Computed values

According to HSE06, a (11-20) slab of trigonal silver aluminium selenide in #156 (7.4 Å thick) has an E_vac − E_CBM of 3.33 eV.

At the optB88-vdW level, a neutral sulfur monovacancy (V_S) (next to 2 Pt and 1 S) in monoclinic PtPdS4 in #14 (calculated in a cell of 24 atoms) shows a calculated E_gap (HOMO-LUMO) of 0.000 eV.

At the r2SCAN level, tetragonal NbRh2Al3 in #123 shows a N(E) within ~0.2 eV of E_F of 0.361 states/eV per atom.

According to PBEsol, rhombohedral Au2CuSn in #160 has a second-order elastic constant C33 of 124.4 GPa, a second-order elastic constant C44 of 12.85 GPa and a Poisson's ratio (Voigt–Reuss–Hill average) of 0.451.

According to r2SCAN+D3(BJ), the (010) surface of Sc6ZnAl5 in Cmmm (21.2 Å film) has a work function Φ of 3.81 eV.

According to r2SCAN, the (110) surface of LiI in Fm-3m (8.4 Å film) has a surface energy γ of 0.19 J/m^2.

According to r2SCAN, the (10-11) surface of BaAl2Ti2O8 in P-3 (8.2 Å film) has an E_vac − E_CBM of 2.06 eV.

According to PBEsol, an iodine atom occupying a chlorine lattice site (I_Cl) in a sheet of HfS2Cl2 (sublattice concentration 1/12) has an E_vac − E_CBM of 4.26 eV.

At the HSE06+D3 level, HfZrS3Te in Pm shows a mean interlayer d-spacing of 6.379 Å.

According to HSE06, rhombohedral Sc3Rh4Cu in #166 (remark: doubtful: it includes the strain energy of another functional's geometry) has a formation energy of -1.01 eV per atom.

According to PBEsol, tetragonal Sc4Ru3In in #123 has a N(E) within ~0.4 eV of E_F of 0.523 states/eV per atom.

At the r2SCAN level, a (100) slab of orthorhombic Pb4SnS3Se2 in #44 (8.4 Å thick) shows an E_vac − E_CBM of 3.40 eV.

At the r2SCAN level, the (11-20) surface of Sc2In3N5 in R3m (3.5 Å film) shows an ionization potential (IP) of 4.52 eV.

At the r2SCAN level, a (010) film of AcLaS4 (about 8 Å thick (on the ordered crystal's own axes)) shows an ionization potential (IP) of 4.54 eV.

At the PBEsol level, a (010) slab of monoclinic potassium hexafluoroarsenate in #12 (3.8 Å thick) shows a surface energy γ of 0.06 J/m^2.

At the HISS level, the (001) surface of ScBiO3 in P21/c (15.0 Å film) (remark: doubtful: it includes the strain energy of another functional's geometry) shows a surface energy γ of 0.43 J/m^2.

According to r2SCAN, tetragonal Ba2AgSbO6 in #87 has a bulk modulus B of 113 GPa.

At the r2SCAN+D4 level, an arsenic atom occupying an oxygen lattice site (As_O) (5-fold site) in high-temperature hexagonal barium monoaluminate (3.12% As substitution) shows a total spin moment per cell of 1 μ_B and a largest local magnetic moment (spin contribution) of 0.438 μ_B.

At the HSE06 level, a (010) slab of orthorhombic K2PdF3Br in #38 (9.9 Å thick) shows a mean nearest-neighbour distance of 2.237 Å, a film thickness (nucleus to nucleus) of 8.652 Å and a smallest interatomic separation of 1.950 Å.

According to PBEsol, tetragonal Mn4FeNi5 in #123 has a net spin moment of 2.07 Bohr magnetons per atom.

At the PBEsol level, orthorhombic Li4TeSeO8 in #17 shows a shear modulus (VRH average) of 43.26 GPa, a VRH-averaged elastic modulus E of 109.2 GPa, a Γ-point frequency of the computational cell's topmost phonon branch of 778.6 cm⁻¹, a mixing enthalpy with respect to P4122 Li2TeO4 and P4122 Li2SeO4 of 6.835 meV/atom, a Poisson's ratio (Voigt–Reuss–Hill average) of 0.262 and a polycrystalline longitudinal elastic wave velocity v_l of 5.679 km/s.

According to PET-OMAD-S (machine-learned potential), tetragonal CaSn2S3 in #139 (remark: without LO-TO splitting) has a highest phonon wavenumber at q = 0 (without LO–TO splitting) of 224 cm⁻¹.

According to PBEsol, monoclinic Sn3GeSi in #8 has a calculated E_gap (HOMO-LUMO) of 0.000 eV.

According to PBEsol, an yttrium atom occupying a zirconium lattice site (Y_Zr) in tetragonal HfZrNi2Ge4 in #99 (sublattice concentration 1/4) has a N(E) within ~0.4 eV of E_F of 0.605 states/eV per atom.

According to r2SCAN, tetragonal CaY2In9 in #123 has a length of lattice vector a of 4.636 Å and a cell length c of 13.92 Å.

According to PET-OMat-S (machine-learned potential), a neutral rhodium-on-aluminum antisite (Rh_Al) in tetragonal Sc2Rh5AlB2 in #127 (relative to the pure elements, supercell of 40 atoms) has an energy of formation of 3.08 eV.

According to PBEsol, Hf4C3Sb in P63/mmc (remark: doubtful) has a N(E) within ~0.4 eV of E_F of 0.330 states/eV per atom.

At the r2SCAN level, a (001) slab of orthorhombic FeZn2 in #63 (8.4 Å thick) shows a net spin moment of 0.90 Bohr magnetons per atom.

At the r2SCAN-L level, a sulfur atom occupying a phosphorus lattice site (S_P) in tetragonal tantalum phosphide in #109 (sublattice concentration 1/18) (remark: doubtful: it includes the strain energy of another functional's geometry) shows a ΔE_sub of -0.07 eV.

At the TM level, Sn6AsTe3S2 in C2/m shows a N(E) within ~0.4 eV of E_F of 0.319 states/eV per atom.

At the r2SCAN level, Ag substituting for Cu in Ba4Mg2RhCu in P-6m2 (1 in 4) shows a length of lattice vector a of 4.676 Å, a cell length c of 17.57 Å, a ⟨d⟩ from the doped site to its 3 NNs of 2.794 Å and a change in average atomic volume of 0.756 %.

According to r2SCAN+rVV10, an antimony atom occupying a tellurium lattice site (Sb_Te) (site 1 of 2) in hexagonal tin ditelluride in #186 (sublattice concentration 1/16) has a N(E) within ~0.4 eV of E_F of 0.451 states/eV per atom.